According to r²SCAN, VRu₅Ir₂ [Amm2, No. 38] has a mean energy for a set of vacant lattice sites of 2.81 eV.
At the HSE06 level, zircon-type ScAsO₄ [I4₁/amd, No. 141] shows a calculated band-gap energy of 5.99 eV.